Relaxed structures from a DFT study of interstitial H in amorphous In2O3 (in cells of 150 atoms)

They can include metastable forms and reference structures, such as a clean host or a free molecule. Learned potentials proposed many of the starting structures, and made any amorphous part.

A periodic cell (1 H, 60 In and 90 O atoms, charge -1), relaxed in HSE06:
151
Lattice="12.608 0 0 0 12.608 0 0 0 12.608" pbc="T T T"
In 7.51 9.325 0.205
O 11.113 7.301 0.28
O 4.186 11.233 0.433
O 9.491 0.18 0.545
O 2.26 3.086 0.473
In 11.956 5.375 0.635
In 11.061 1.573 0.833
O 6.774 0.781 0.908
O 4.11 5.386 0.945
In 5.997 6.423 1.023
O 8.238 6.691 1.126
O 2.893 8.153 1.098
In 10.621 11.04 1.297
O 12.04 3.302 1.528
In 4.591 3.294 1.574
In 8.53 4.618 1.625
In 4.534 9.429 1.636
O 9.086 9.568 1.566
O 12.087 12.544 1.563
O 6.513 10.284 1.747
O 1.763 10.95 1.754
O 9.405 2.654 1.906
O 1.221 5.636 1.888
In 1.05 9.001 1.906
In 5.338 12.29 1.971
In 10.052 7.715 2.051
O 6.465 4.471 2.185
In 8.329 0.914 2.314
In 1.403 3.461 2.342
O 11.063 5.796 2.529
O 4.428 1.501 2.649
In 3.213 6.44 2.595
O 5.212 7.603 2.635
O 11.681 9.153 2.589
O 9.587 11.876 3.128
In 0.923 12.206 3.084
O 3.237 4.085 3.212
In 7.991 10.443 3.233
O 4.319 10.87 3.17
In 10.805 3.713 3.267
O 1.404 1.595 3.436
O 6.979 12.46 3.515
O 1.619 7.798 3.552
O 8.939 4.782 3.713
In 0.236 6.157 3.731
O 9.425 8.119 4.009
O 0.101 4.047 4.104
In 6.795 4.402 4.352
O 12.233 11.198 4.412
In 3.403 1.436 4.459
O 10.853 1.946 4.457
O 7.741 2.519 4.501
O 3.939 6.446 4.678
In 5.678 7.89 4.722
O 6.856 9.763 4.744
In 11.325 9.089 4.756
O 2.281 12.069 4.882
In 10.532 12.293 5.035
O 7.07 6.326 5.143
In 9.393 6.349 5.132
In 0.351 2.239 5.234
O 11.53 6.904 5.181
In 4.133 11.002 5.192
In 6.812 0.862 5.325
O 5.214 3.499 5.362
In 3.326 4.559 5.362
O 3.987 8.96 5.53
O 4.836 0.361 5.574
O 1.496 5.843 5.601
In 2.245 7.836 5.609
O 9.9 10.338 5.718
O 2.414 2.637 5.844
In 9.366 2.635 5.778
O 8.857 0.481 6.018
O 0.543 9.192 6.126
O 10.275 4.539 6.156
In 0.802 11.383 6.21
O 12.248 0.561 6.312
In 7.949 9.922 6.508
In 12.365 5.379 6.698
O 6.36 8.418 6.826
O 0.075 3.306 7.012
O 7.341 4.532 7.259
O 9.131 6.666 7.275
O 4.237 10.939 7.341
O 6.608 1.447 7.397
In 5.652 3.362 7.472
O 3.74 4.418 7.523
In 6.961 6.579 7.501
O 2.602 7.978 7.8
In 4.568 8.966 7.823
O 7.18 11.448 7.823
O 9.469 2.444 7.88
In 5.153 0.029 8.016
O 12.031 7.008 7.983
In 2.139 3.07 8.136
In 9.3 4.626 8.142
O 1.282 10.968 8.148
In 8.639 0.436 8.17
In 11.59 1.986 8.219
O 8.752 9.307 8.311
In 0.712 8.889 8.364
O 3.343 1.177 8.541
O 1.319 5.105 8.527
In 10.23 7.968 8.533
O 10.754 0.154 8.596
O 5.032 6.895 8.635
In 3.122 6.092 8.752
O 0.778 1.804 9.245
O 11.121 4.109 9.282
H 7.415 6.823 9.297
O 11.496 9.535 9.333
In 1.766 12.513 9.411
O 5.527 3.13 9.497
O 5.597 9.436 9.696
In 7.622 10.276 9.688
In 12.436 5.814 9.828
O 8.544 4.742 10.113
O 8.782 12.065 10.077
O 5.348 0.094 10.15
O 0.816 7.742 10.25
In 11.022 11.492 10.181
O 10.581 6.932 10.323
O 2.705 3.426 10.366
In 5.963 7.438 10.52
In 4.205 1.866 10.602
O 2.917 10.164 10.846
In 9.998 3.364 10.93
O 3.389 6.537 10.859
O 0.346 11.901 10.87
In 6.75 3.753 10.979
O 8.041 8.318 11.083
In 4.861 10.919 11.113
O 8.242 2.278 11.242
O 2.511 0.666 11.348
In 1.089 2.376 11.349
In 11.692 8.634 11.374
O 11.601 2.134 11.531
In 8.906 6.42 11.527
O 0.575 4.948 11.615
In 2.404 8.262 11.57
O 6.963 10.939 11.599
O 6.649 5.733 11.715
In 7.835 0.295 11.786
O 10.617 10.358 11.909
In 2.791 4.837 11.959
O 5.131 2.993 12.19
In 1.815 11.357 12.307
O 5.606 8.25 12.51
O 0.764 9.311 12.472
O 9.879 4.73 12.561

A periodic cell (1 H, 60 In and 90 O atoms, charge -1), relaxed in r2SCAN:
151
Lattice="12.608 0 0 0 12.608 0 0 0 12.608" pbc="T T T"
In 7.731 9.236 0.104
O 11.025 7.319 0.291
O 9.434 0.264 0.491
O 2.283 3.102 0.497
O 4.218 11.226 0.454
In 11.955 5.395 0.628
In 11.038 1.633 0.781
O 6.732 0.823 0.915
O 4.133 5.4 0.946
O 2.953 8.169 1.029
In 6.046 6.411 1.093
In 10.539 11.201 1.148
O 8.224 6.657 1.382
O 12.125 12.562 1.434
O 12.061 3.321 1.498
In 4.588 3.273 1.591
In 4.651 9.395 1.583
O 6.661 10.207 1.648
In 8.527 4.579 1.676
O 9.298 9.597 1.654
O 1.795 10.954 1.784
O 9.436 2.671 1.902
O 1.2 5.695 1.865
In 1.176 8.973 1.968
In 5.339 12.273 1.979
O 6.437 4.421 2.222
In 10.079 7.686 2.173
In 8.283 0.985 2.359
In 1.4 3.516 2.357
O 11.004 5.737 2.523
O 4.417 1.477 2.671
In 3.285 6.397 2.65
O 5.216 7.589 2.659
O 11.989 8.454 2.899
O 9.603 11.968 3.098
In 0.898 12.233 3.062
O 3.251 4.133 3.221
In 8.037 10.445 3.211
O 4.408 10.786 3.169
In 10.847 3.728 3.278
O 1.4 1.616 3.421
O 6.953 12.408 3.499
O 1.897 7.765 3.576
In 0.213 6.32 3.676
O 8.922 4.705 3.797
O 0.135 4.108 4.114
O 9.416 8.157 4.118
O 12.233 11.097 4.311
O 10.875 1.943 4.432
O 7.717 2.436 4.381
In 6.766 4.377 4.386
In 3.397 1.417 4.477
In 5.735 7.906 4.728
O 6.879 9.782 4.736
O 4.075 6.398 4.788
O 2.301 12.044 4.835
In 11.359 9.022 4.874
In 10.573 12.288 5.012
O 7.095 6.332 5.14
In 9.381 6.319 5.148
In 0.342 2.249 5.227
In 4.155 10.977 5.186
In 6.798 0.818 5.316
O 11.525 6.825 5.251
O 5.2 3.405 5.367
In 3.328 4.536 5.385
O 4.823 0.336 5.62
O 1.534 5.837 5.611
In 2.337 7.786 5.65
O 4.058 8.946 5.588
In 9.339 2.636 5.703
O 9.971 10.356 5.774
O 2.402 2.61 5.865
O 8.854 0.472 5.968
O 0.595 9.148 6.131
O 12.275 0.5 6.224
O 10.279 4.514 6.157
In 0.828 11.338 6.168
In 8.015 9.915 6.488
In 12.38 5.376 6.684
O 6.432 8.474 6.879
O 0.065 3.284 7.024
O 7.327 4.532 7.195
O 9.109 6.687 7.275
O 6.621 1.457 7.392
O 4.154 10.944 7.372
In 5.648 3.355 7.491
O 3.729 4.373 7.538
In 6.947 6.584 7.47
O 7.103 11.475 7.711
O 9.452 2.455 7.827
O 2.619 7.969 7.848
In 4.582 8.973 7.821
In 5.111 0.044 7.989
O 12.002 7.014 8.012
In 8.601 0.491 8.11
In 2.114 3.04 8.134
In 9.303 4.61 8.094
O 1.236 10.954 8.142
In 11.554 2.028 8.28
In 0.699 8.867 8.368
O 8.825 9.488 8.384
O 10.737 0.149 8.504
O 1.295 5.097 8.519
O 3.332 1.161 8.575
O 5.061 6.812 8.555
In 10.157 7.968 8.577
In 3.116 6.056 8.721
O 0.764 1.788 9.263
O 11.109 4.114 9.276
O 11.499 9.516 9.341
In 1.729 12.473 9.435
O 5.524 3.119 9.517
O 7.58 7.093 9.561
In 7.472 10.44 9.559
O 5.545 9.384 9.729
In 12.415 5.818 9.832
H 7.856 6.15 9.765
O 8.458 4.734 10.015
O 8.694 12.184 10.018
In 10.946 11.482 10.087
O 5.4 0.075 10.166
O 0.821 7.734 10.292
O 2.705 3.446 10.358
O 10.554 6.943 10.364
In 4.186 1.848 10.608
In 5.672 7.306 10.574
O 3.487 6.581 10.828
O 2.849 10.23 10.85
In 9.939 3.451 10.931
O 0.256 11.884 10.868
In 6.729 3.768 11.026
In 4.84 10.896 11.135
O 8.224 2.333 11.336
O 2.466 0.667 11.371
In 1.066 2.428 11.361
In 11.675 8.665 11.388
O 11.563 2.188 11.473
O 0.6 4.942 11.608
In 2.378 8.307 11.582
O 7.001 10.866 11.566
In 7.741 0.328 11.759
O 6.695 5.732 11.801
In 8.98 6.674 11.792
O 10.456 10.357 11.816
In 2.839 4.842 11.965
O 5.076 3.01 12.188
In 1.711 11.394 12.34
O 5.691 8.236 12.489
O 0.694 9.341 12.547
O 9.844 4.8 12.555

A periodic cell (1 H, 60 In and 90 O atoms, charge -1), relaxed in HSE06:
151
Lattice="12.608 0 0 0 12.608 0 0 0 12.608" pbc="T T T"
In 7.733 9.212 0.082
O 11.027 7.339 0.301
O 9.453 0.28 0.482
O 2.227 3.108 0.493
O 4.246 11.214 0.45
In 11.952 5.412 0.647
In 11.038 1.655 0.796
O 6.758 0.763 0.901
O 4.111 5.383 0.942
O 2.952 8.175 1.034
In 6.037 6.402 1.078
In 10.532 11.215 1.141
O 8.207 6.641 1.417
O 12.046 3.337 1.52
O 12.086 12.582 1.46
In 4.584 3.282 1.591
In 4.666 9.384 1.574
O 6.674 10.17 1.624
In 8.528 4.593 1.701
O 9.317 9.613 1.666
O 1.759 10.964 1.756
O 9.419 2.675 1.91
O 1.197 5.686 1.89
In 1.183 8.974 1.968
In 5.327 12.284 1.971
O 6.435 4.412 2.232
In 10.082 7.695 2.182
In 8.284 0.979 2.336
In 1.39 3.515 2.371
O 11.008 5.746 2.527
O 5.212 7.572 2.648
O 4.398 1.48 2.657
In 3.282 6.389 2.65
O 12.007 8.442 2.901
In 0.878 12.234 3.049
O 9.582 11.983 3.095
O 3.244 4.122 3.218
In 8.017 10.471 3.178
O 4.438 10.78 3.155
In 10.849 3.739 3.287
O 1.383 1.606 3.426
O 6.95 12.431 3.49
O 1.897 7.756 3.573
In 0.214 6.319 3.681
O 8.939 4.701 3.811
O 0.133 4.106 4.125
O 9.46 8.118 4.132
O 12.227 11.081 4.281
O 10.871 1.968 4.44
O 7.707 2.463 4.44
In 6.765 4.385 4.389
In 3.373 1.401 4.462
In 5.741 7.89 4.716
O 6.936 9.736 4.71
O 4.066 6.392 4.774
O 2.301 12.021 4.813
In 11.365 9.01 4.866
In 10.57 12.275 4.997
O 7.098 6.323 5.143
In 0.333 2.248 5.24
In 9.391 6.305 5.168
In 4.152 10.975 5.165
In 6.801 0.824 5.318
O 11.543 6.806 5.259
O 5.205 3.453 5.393
In 3.328 4.532 5.386
O 4.822 0.336 5.576
O 1.546 5.837 5.631
In 2.35 7.781 5.635
O 4.065 8.945 5.564
In 9.352 2.637 5.713
O 2.4 2.608 5.85
O 9.982 10.347 5.765
O 8.863 0.477 5.965
O 0.593 9.148 6.123
In 0.823 11.326 6.138
O 12.274 0.466 6.16
O 10.268 4.514 6.193
In 8.027 9.904 6.475
In 12.388 5.378 6.689
O 6.426 8.469 6.858
O 0.063 3.282 7.038
O 7.296 4.562 7.253
O 9.11 6.684 7.288
O 4.198 10.94 7.338
O 6.593 1.449 7.386
In 5.642 3.36 7.504
In 6.949 6.604 7.49
O 3.714 4.371 7.553
O 7.138 11.475 7.687
O 9.437 2.461 7.83
O 2.622 7.981 7.825
In 4.591 8.974 7.808
In 5.104 0.044 7.984
O 12.003 7.012 8.014
In 8.621 0.49 8.096
In 9.271 4.61 8.111
O 1.251 10.966 8.114
In 2.114 3.05 8.151
In 11.534 2.106 8.35
In 0.702 8.88 8.352
O 8.803 9.447 8.372
O 10.76 0.211 8.546
O 1.295 5.101 8.544
O 3.318 1.161 8.566
O 5.042 6.836 8.56
In 10.164 7.964 8.581
In 3.106 6.075 8.71
O 0.763 1.8 9.271
O 11.088 4.125 9.304
O 11.497 9.525 9.323
In 1.722 12.491 9.404
O 5.519 3.094 9.526
In 7.476 10.444 9.532
O 7.554 7.061 9.565
O 5.56 9.387 9.712
In 12.419 5.846 9.835
H 7.841 6.133 9.796
O 8.446 4.719 10.029
O 8.695 12.183 9.992
O 5.358 0.045 10.142
In 10.981 11.487 10.072
O 0.826 7.772 10.267
O 2.692 3.428 10.389
O 10.57 6.965 10.371
In 4.185 1.834 10.613
In 5.666 7.295 10.574
O 3.46 6.567 10.824
O 0.29 11.873 10.845
O 2.886 10.191 10.877
In 9.923 3.484 10.968
In 6.715 3.752 11.035
In 4.867 10.874 11.137
O 8.225 2.333 11.344
O 2.471 0.648 11.358
In 1.083 2.377 11.374
In 11.688 8.677 11.384
O 11.577 2.236 11.504
O 7.03 10.856 11.541
O 0.596 5.046 11.629
In 2.378 8.285 11.586
In 7.78 0.317 11.75
O 6.626 5.703 11.794
In 9.012 6.743 11.834
O 10.513 10.389 11.809
In 2.79 4.848 11.971
O 5.089 2.946 12.21
In 1.74 11.359 12.308
O 5.668 8.224 12.474
O 0.708 9.315 12.544
O 9.833 4.834 12.572

A periodic cell (60 In and 90 O atoms), relaxed in r2SCAN:
150
Lattice="12.608 0 0 0 12.608 0 0 0 12.608" pbc="T T T"
O 10.991 7.27 0.213
In 7.57 9.258 0.2
O 9.424 0.267 0.459
O 2.305 3.109 0.494
O 4.198 11.214 0.457
In 11.94 5.367 0.592
In 11.042 1.621 0.782
O 6.729 0.81 0.89
O 4.119 5.394 0.939
O 2.922 8.149 1.031
In 6.022 6.391 1.082
O 8.231 6.727 1.141
In 10.507 11.182 1.106
In 4.568 3.271 1.541
O 12.055 3.31 1.497
O 9.208 9.564 1.545
O 12.091 12.541 1.461
In 8.552 4.624 1.616
In 4.569 9.4 1.639
O 1.169 5.692 1.846
O 6.588 10.204 1.77
O 1.762 10.935 1.776
O 9.418 2.667 1.888
In 1.138 8.956 1.935
In 5.345 12.268 1.979
In 10.054 7.671 2.076
O 6.465 4.449 2.166
In 8.289 0.954 2.32
In 1.388 3.521 2.347
O 10.966 5.722 2.476
O 4.431 1.499 2.65
In 3.249 6.398 2.635
O 5.184 7.564 2.673
O 11.934 8.474 2.848
O 9.609 11.894 3.069
In 0.896 12.227 3.065
O 3.235 4.163 3.214
O 4.336 10.836 3.175
In 10.808 3.707 3.273
In 8.063 10.384 3.259
O 1.399 1.624 3.41
O 6.98 12.39 3.486
In 0.175 6.319 3.647
O 1.855 7.765 3.564
O 8.889 4.748 3.732
O 9.355 8.154 4.021
O 0.088 4.114 4.111
In 6.779 4.331 4.329
O 12.23 11.089 4.343
O 10.852 1.928 4.445
O 7.745 2.42 4.388
In 3.414 1.454 4.461
In 5.687 7.92 4.725
O 4.046 6.433 4.837
In 11.341 9.028 4.834
O 6.85 9.773 4.778
O 2.266 12.085 4.851
In 10.555 12.273 5.002
O 7.06 6.308 5.107
In 9.35 6.33 5.116
In 0.341 2.245 5.211
O 11.469 6.851 5.218
In 4.113 11.026 5.192
In 6.814 0.79 5.295
O 5.191 3.395 5.314
In 3.318 4.549 5.373
O 4.828 0.363 5.594
O 1.503 5.842 5.558
In 2.346 7.775 5.642
O 4.028 8.998 5.581
O 9.915 10.322 5.721
In 9.327 2.608 5.753
O 2.401 2.629 5.861
O 8.853 0.43 5.992
O 10.255 4.525 6.129
O 0.619 9.127 6.149
O 12.262 0.513 6.247
In 0.816 11.337 6.186
In 7.964 9.894 6.527
In 12.372 5.346 6.62
O 6.365 8.377 6.901
O 0.064 3.285 7.01
O 7.388 4.403 7.1
In 6.894 6.433 7.31
O 9.024 6.652 7.331
O 6.658 1.398 7.382
In 5.661 3.286 7.433
O 4.147 11 7.377
O 3.795 4.385 7.503
In 4.592 9.054 7.815
O 7.116 11.384 7.841
O 9.475 2.417 7.867
O 12.067 6.977 7.948
O 2.769 7.909 7.873
In 5.175 0.026 8.047
In 8.613 0.411 8.149
In 2.141 3.053 8.126
In 9.324 4.599 8.102
O 1.283 10.935 8.143
In 11.59 1.946 8.214
O 8.806 9.327 8.327
In 0.778 8.846 8.366
O 10.746 0.09 8.495
O 1.402 5.107 8.498
In 10.268 7.951 8.488
O 3.373 1.162 8.579
In 3.281 6.013 8.768
O 5.39 6.551 8.782
O 0.79 1.778 9.236
O 11.131 4.094 9.258
O 11.541 9.502 9.303
In 1.773 12.469 9.426
O 5.531 3.086 9.457
O 5.519 9.369 9.725
In 7.603 10.224 9.7
In 12.478 5.778 9.777
O 8.486 4.835 10.021
In 10.99 11.46 10.1
O 8.747 12.065 10.053
O 5.441 0.109 10.218
O 0.853 7.716 10.25
O 10.612 6.908 10.273
O 2.723 3.452 10.351
In 4.201 1.859 10.608
In 5.798 7.396 10.661
O 3.525 6.603 10.842
O 2.862 10.233 10.832
In 9.956 3.361 10.864
In 6.726 3.801 10.928
O 0.29 11.893 10.861
O 7.927 8.222 10.965
In 4.843 10.92 11.133
O 8.197 2.302 11.165
In 1.084 2.414 11.345
In 11.683 8.613 11.346
O 2.488 0.669 11.368
O 11.587 2.15 11.469
In 8.956 6.432 11.527
O 0.609 4.925 11.588
In 2.395 8.305 11.562
O 6.964 10.876 11.614
In 7.71 0.322 11.71
O 6.669 5.734 11.748
O 10.498 10.314 11.803
In 2.832 4.859 11.949
O 5.113 3.037 12.151
In 1.731 11.383 12.333
O 9.855 4.703 12.509
O 0.7 9.312 12.506
O 5.623 8.247 12.597
